At the DFT-HSE06 level, a V_N–O complex near the Si3N4/polar GaN interface (1.4 Å deep in a-Si3N4 on N-face GaN (000-1), interface 2) (remark: one site in one model; this method missed its lab check) shows a Fermi-contact term A_iso for Si-29, atom of highest spin density, q = 0 of -904.7 MHz.